Computed values

Q: What does hybrid DFT (HSE06) give for an O vacancy with 2 added H atoms near the amorphous Al2O3/bixbyite In2O3(001) interface (7.3 Å into the bixbyite In2O3 from interface 1) (remark: one site in one model; a metastable level; the passivant doesn't stay bonded at the defect; an unsure charge correction; this method missed its lab check)?
A: The transition level above valence band of bixbyite In2O3 (+4/+3) is 2.56 eV.